We ran PBE0-D3(BJ) on the gas-phase reaction TaEt → Ta + Et and found that its d_reactant(Ta-C), leaving ligand is 2.042 angstrom, its total Wiberg-Mayer bond order to the leaving ligand is 1.11, its relaxed bond force constant k_relaxed for the bond that dissociates is 195 N/m, its atoms-in-molecules (AIM) charge on the leaving ligand in the reactant is -0.43 e and its De (frozen fragment geometries) is 273 kJ/mol.
We ran PBE0-D3(BJ) on the gas-phase reaction TaMe4 → TaMe3 + Me and found that its d_reactant(Ta-C), leaving ligand is 2.139 angstrom, its total Wiberg-Mayer bond order to the leaving ligand is 0.92, its relaxed bond force constant k_relaxed for the bond that dissociates is 219 N/m, its atoms-in-molecules (AIM) charge on the leaving ligand in the reactant is -0.52 e and its De (frozen fragment geometries) is 391 kJ/mol.
We ran PBE0-D3(BJ) on the gas-phase reaction TaMeF4 → TaF4 + Me and found that its d_reactant(Ta-C), leaving ligand is 2.119 angstrom, its total Wiberg-Mayer bond order to the leaving ligand is 0.96, its relaxed bond force constant k_relaxed for the bond that dissociates is 241 N/m, its atoms-in-molecules (AIM) charge on the leaving ligand in the reactant is -0.36 e and its De (frozen fragment geometries) is 370 kJ/mol.